Simulation summary

(0001) Al5C3N surface (space group P63/mmc, No. 194); r2SCAN; specific surface energy: 1.00 J/m2
Ta2VC3 (space group C2/m), (10-1) surface; r2SCAN; specific surface energy: 1.62 J/m2
(310) Nb4W5 surface (space group I4/mmm, No. 139); r2SCAN; specific surface energy: 3.33 J/m2
Cu2GeTe2S (space group Imm2), (101) surface; r2SCAN; specific surface energy: 0.28 J/m2
silver zinc phosphate (AgZnPO4) (space group P63, No. 173), (11-21) slab; r2SCAN (remark: perhaps lowered by a distortion); specific surface energy: 0.77 J/m2
(210) Cs3SnTe3 surface (space group C2/c, No. 15); r²SCAN+rVV10; specific surface energy: 0.31 J/m2
(110) La2MoN3 surface (space group Immm, No. 71); r2SCAN; specific surface energy: 1.12 J/m2
Fe5Ga3 (space group Cmmm), (110) surface; r2SCAN; specific surface energy: 1.62 J/m2
(111) ThCoC2 surface (space group Amm2, No. 38), no spin; r2SCAN; specific surface energy: 1.55 J/m2
platinum digermanide (PtGe2) (space group Pnnm, No. 58), (110) slab; RPBE; specific surface energy: 0.63 J/m2
(10-12) Nb3AlC2 surface (space group P63/mmc, No. 194); r2SCAN; specific surface energy: 2.41 J/m2
(100) Bi17In6AsO36 surface (space group P1, No. 1); r2SCAN (remark: perhaps lowered by a distortion); specific surface energy: 0.43 J/m2
KZnP (space group P63/mmc), (11-23) surface; r²SCAN+rVV10; specific surface energy: 0.67 J/m2
(31-1) Ni8Si2P surface (space group C2/m, No. 12), no spin; r2SCAN; specific surface energy: 2.20 J/m2
PoO2 (space group Pbca), (110) surface; r2SCAN; specific surface energy: 0.55 J/m2
strontium manganite (SrMnO3) (space group Pm-3m, No. 221), (210) slab; r2SCAN; specific surface energy: 1.45 J/m2